{"formula": "rutile VO2", "sg": "P42/mnm", "xc": "PBEsol+DMFT", "max. long-lived d moment (PM state) [μ_B]": 0.646, "largest instantaneous d-shell magnetic moment [μ_B]": 1.574}
{"formula": "orthorhombic B2Ir2Sr", "sg": "Fddd", "case": "neutral missing Sr atom, 30-atom cell, from the pure elements", "xc": "r²SCAN", "defect formation energy [eV]": 3.52}